{"formula": "orthorhombic Ag5InSnSb", "sg": "Pmm2", "case": "(001)-plane biaxial strain: -3%", "xc": "DFT-LDA", "cell volume per atom [Å^3/atom]": 19.0}